DFT results

GaInAsN [R3m] by PW91 => formation energy 0.1 eV per atom
Li3RuC4 [Immm] by DFT (PBEsol) => formation energy 0.2 eV per atom
ordered Mg0.5Zn0.5S5 [C2/m] by DFT-LDA (remark: doubtful: it includes the strain energy of another functional's geometry) => formation energy -0.2 eV per atom
CdGePSb [R3m] by DFT (PBEsol) => formation energy 0.2 eV per atom
ScInAl2N4 [P1], P1 ordered phase, 56% dissimilar pairs by PET-MAD-S 1.6 (machine-learned potential) => formation energy -1.3 eV per atom
Si5C4Ge [R3m] by optB88-vdW (remark: doubtful: it includes the strain energy of another functional's geometry) => formation energy 0.0 eV per atom
ZrMoN2 [P-6] by DFT (PBE) (remark: doubtful: it includes the strain energy of another functional's geometry) => formation energy -1.0 eV per atom
tetramanganese nitride [P-43m] by MACE-MPA-0 (machine-learned potential) => formation energy 0.1 eV per atom [experimental value: Mn4N (Pm-3m): formation enthalpy -30.3 kcal/mol (298 K)]